Computed values

Compound  Symmetry  Theory  Remark  Result
Cs₄Co₃O₈  P-4  r²SCAN+U  the magnetic order is undecided  maximum local moment m_max 2.86 μB; μ0M 0.00 T
NaFeF₃  R-3  r2SCAN  -  calculated band gap 1.0 eV